Computed values

Q: What does SOGGA give for HgInAsS (R3m, no. 160)?
A: The calculated band gap is 0.0 eV.

Q: What does HISS give for La₂PtNi₃ (R-3m, no. 166)?
A: The calculated band gap is 0.0 eV.

Q: What does PBEsol give for indium disilicate (C2/m, no. 12)?
A: The calculated band gap is 2.8 eV.

Q: What does r2SCAN+rVV10 give for GeW₄Se₁₀ (P-3m1, no. 164) (on the lattice of HfW4Se10)?
A: The calculated band gap is 0.0 eV.

Q: What does evGW@r2SCAN give for Ba₂LaRuO₆ (R-3, no. 148)?
A: The calculated band gap is 2.5 eV.

Q: What does HSE06 give for La₄Pb₂O (I4/mmm, no. 139)?
A: The calculated band gap is 0.0 eV.

Q: What does HSE06 give for InSbTe₂ (C2/m, no. 12) (at 1 GPa)?
A: The calculated band gap is 0.6 eV.

Task: estimate the HSE06 result for Cd₄Mg₂SeTe₅ (Cm, no. 8).
Answer: calculated band gap 1.9 eV